Within PW91, a freestanding sheet of HfSeTe in P3m1 (1 layer) is found to have a density of states within about 0.2 eV of the Fermi energy of 0.223 states/eV per atom.
Co4Pd in Immm was studied in PW91 (remark: doubtful: it includes the strain energy of another functional's geometry), where its formation energy per atom equals 0.05 eV atom⁻¹.
Within DFT (PBEsol), a sheet of AlBN2 (remark: doubtful: the cell and its end members may not have kept one structure) is found to have a mixing energy relative to isostructural BN and AlN sheets of 284.4 meV per atom.
ordered Cd0.125Hg0.125Zn0.75Se in Cm was studied in DFT (PBEsol) (remark: doubtful: it includes the strain energy of another functional's geometry), where its formation energy per atom equals -0.56 eV atom⁻¹.
The (110) surface of CdO in F-43m (3.6 Å film) was studied in PBE+D3(BJ), where its electron affinity equals 4.64 eV.
Within DFT (PBE), the PtPdGeSi (010) surface in Pmc21 (12.3 Å film) is found to have a WF of 4.68 eV.
Within HSEsol, a freestanding sheet of BiSb5Te9 in Cm (2 layers) is found to have a calculated band gap of 0.74 eV.
Within DFT-LDA, the (001) surface of BaSnGe2 in Cmcm (10.4 Å film) is found to have an average nearest-neighbour interatomic distance of 2.831 Å, a film thickness measured between the outermost atomic centers of 7.726 Å and a minimum nearest-neighbour distance of 2.560 Å.
InGaSe2 in P-3m1 was studied in PET-OMat-S+D3(BJ) (machine-learned potential), where its polycrystalline shear modulus in the Voigt-Reuss-Hill approximation equals 15.49 GPa, its aggregate Young's modulus Y (VRH) equals 39.56 GPa, its elastic modulus C11 equals 71.77 GPa, its elastic modulus C12 equals 24.22 GPa, its elastic modulus C13 equals 11.79 GPa and its elastic modulus C33 equals 41.27 GPa.
ordered Mg0.7Cd0.1Zn0.2S0.6Se0.4 in P1 was studied in r2SCAN meta-GGA, where its ρ equals 3.255 g/cm3, its average nearest-neighbour interatomic distance equals 2.439 Å, its lattice parameter along the a axis equals 6.974 Å, its b lattice parameter equals 6.975 Å, its length of lattice vector c equals 10.80 Å and its Cd–neighbour distance averaged over the 4 closest atoms equals 2.611 Å.
Within DFT (PBEsol), ordered Cd0.5Zn0.5Mo0.5W0.5O4 in P2 (remark: doubtful) is found to have a hole effective mass mh* harmonically averaged over directions of 1.079 m_0.
the FePd (11-20) surface in R-3m (8.0 Å film) was studied in DFT-LDA, where its net magnetization equals 1.62 μB per atom.
Within DFT (PBEsol), a Sn_Ga center (site 2 of 2) in ordered Sc0.4In0.2Ga0.4N in R3m (1 in 8) is found to have a calculated width of the largest electronic gap close to EF of 1.537 eV and a calculated HOMO-LUMO gap of 0.000 eV.
Within PBE+D3(BJ), the InAl2Sb3 (010) surface in Imm2 (20.2 Å film) is found to have an ionisation energy of 4.65 eV.
Within HSE06@PBE, a freestanding sheet of Al3Se2S is found to have an ionisation energy of 6.32 eV.
Within r2SCAN meta-GGA, a neutral P vacancy (site 3 of 3) in B6P5N in Cm (36-atom cell, from the pure elements) is found to have a ΔEf of 4.94 eV.
Ga substituting for Si (site 2 of 3) in SiC in Imm2 (1 in 15) was studied in DFT (PBE) (remark: doubtful), where its average distance from the dopant site to its 3 nearest neighbors equals 2.092 Å.
Within DFT-LDA, Pd substituting for Au in delta-AuSn in P63/mmc (6.25% Pd) is found to have a density of states within about 0.4 eV of the Fermi energy of 0.306 states/eV per atom.
Within DFT-LDA, the ordered Ga0.6Al0.4As0.2Sb0.8 (100) surface in Imm2 (8.6 Å film) is found to have an electron affinity of 4.45 eV.
Within DFT (PBEsol), the β-Ga2Se3 (010) surface (5.8 Å film) is found to have an average nearest-neighbour interatomic distance of 2.366 Å, a film thickness measured between the outermost atomic centers of 4.066 Å and a minimum nearest-neighbour distance of 2.335 Å.
Within MACE-MPA-0+D3(BJ) (machine-learned potential), a W_Mo^0 center in ordered W0.5Mo0.5S2 in Pm (36-atom cell, from the pure elements) is found to have a ΔEf of 0.07 eV.
Within PET-OMat-S (machine-learned potential), a B_Si center in ordered Sn0.25Ge0.625Si0.125 in P3m1 (1 in 4) is found to have an energy of substitution of 0.80 eV.
A Nd_La center in anti-ThCr2Si2-type La2BiO2 (1 in 10) was studied in DFT (PBEsol), where its lattice parameter along the a axis equals 4.022 Å, its length of lattice vector c equals 13.99 Å, its average distance from the dopant site to its 4 nearest neighbors equals 2.304 Å and its relative change in mean atomic volume equals -0.779 %.
MgCd2Zn3O6 in R3 was studied in DFT (PBEsol), where its formation energy per atom equals -1.49 eV atom⁻¹.
SeS in P4/mmm was studied in PET-OMat-S (machine-learned potential), where its ΔE_mix vs. Cmmm S and Cmmm Se equals 12.75 meV per atom.
The (11-20) surface of NaCrSe2 in R-3m (3.7 Å film) was studied in DFT (PBEsol), where its largest local spin magnetic moment μ_spin equals 2.713 Bohr magnetons.
Within DFT (PBE), the MnP-type PdGe (010) surface in Pnma (5.4 Å film) is found to have a density of states within about 0.4 eV of the Fermi energy of 0.452 states/eV per atom.
The (010) surface of Zn4S3Se in Cm (7.7 Å film) was studied in DFT-LDA, where its ionisation energy equals 6.12 eV.
Within DFT (PBEsol), a neutral O vacancy (site 2 of 2) in InFe3O6 in R3 (40-atom cell) is found to have a mean outward displacement of first-shell atoms from the defect site of -0.003 Å and a maximum host-atom displacement of 0.200 Å.
Within PET-OMat-S+D3(BJ) (machine-learned potential), ordered Zn0.25Cd0.75S in P-43m is found to have a V/N of 23.6 A^3/atom.
A Pb_In center (site 3 of 3) in In3Ga2AlSb6 in P3m1 (1 in 9) was studied in MACE-MPA-0 (machine-learned potential), where its energy of substitution equals 0.69 eV.
Within DFT-LDA, a Tl_i^0 center in PtTl2 in I4/mcm (24-atom cell, Tl-rich) (remark: doubtful: it includes the strain energy of another functional's geometry) is found to have a ΔEf of 1.31 eV.